Crystal & Symmetry & Case & Method & Remark & Substitution energy E_sub [eV] \\
\hline
Zr4SnC2As & P-6m2, hexagonal & P replacing As (P_{As}), 1-in-4 replacement & DFT (r2SCAN) & - & -0.33 \\
Sn3Si5 & I-42m & In substituting for Sn (site 2 of 2), 1 in 15 & MACE-MPA-0 (machine-learned potential) & - & 0.39 \\
Y4GaAsS2 & P2/m & P substituting for S (site 2 of 2), 1 in 8 & DFT (LDA) & doubtful: it includes the strain energy of another functional's geometry & 1.20 \\
chalcopyrite AgGaTe2 & - & In replacing Ga (In_{Ga}), 1-in-8 replacement & DFT (LDA) & - & 0.05 \\
Ge7Si3 & I-4m2 & Sb substituting for Ge (site 3 of 4), 1 in 21 & hybrid DFT (HSE06) & - & 1.20 \\
YAlO3 perovskite & - & B replacing Al (B_{Al}), 1-in-8 replacement & DFT (LDA) & doubtful: it includes the strain energy of another functional's geometry & 3.83 \\
HfZr3WC5 & R3m, rhombohedral & Ta replacing Hf (Ta_{Hf}), 1-in-4 replacement & DFT (LDA) & doubtful: it includes the strain energy of another functional's geometry & 0.62 \\
C11b Ti2Pd & - & Ir replacing Ti (Ir_{Ti}), 1-in-18 replacement & DFT (PBEsol) & - & -0.08 \\
ordered Ba0.5Sr0.5Al2 & F-43m, cubic & La replacing Sr (La_{Sr}), 1-in-4 replacement & WC & doubtful: it includes the strain energy of another functional's geometry & -0.69 \\
SrPd4In & F-43m & Cu substituting for Pd, 1 in 16 & DFT (LDA) & doubtful: it includes the strain energy of another functional's geometry & 0.38 \\
Ba2MgAu3Ge4 & P-4m2 & Ga substituting for Ge (site 1 of 3), 1 in 16 & hybrid DFT (HSE06) & - & -0.33 \\
2H-WS2 & P63/mmc & Ru substituting for W, 1 in 8 & SCAN & doubtful: it includes the strain energy of another functional's geometry & 3.01 \\
Ag2In2GeO6 & C2/m, monoclinic & F replacing O (F_{O}) (4-fold site), 1-in-18 replacement & SevenNet-0 (machine-learned potential) & - & -0.46 \\
stibnite Sb2S3 & - & As replacing S (As_{S}) (3-fold site), 1-in-24 replacement & MACE-MPA-0 (machine-learned potential) & doubtful: it includes the strain energy of another functional's geometry & 0.99 \\
Y3Sc2In2N7 & R3m, rhombohedral & La replacing Y (La_{Y}) (site 1 of 3), 1-in-9 replacement & MACE-MPA-0 (machine-learned potential) & - & 1.13 \\
BaSi4O9 & P-6c2 & Ga substituting for Si (6-fold site), 1 in 8 & hybrid DFT (HSE06) & doubtful: it includes the strain energy of another functional's geometry & 5.77 \\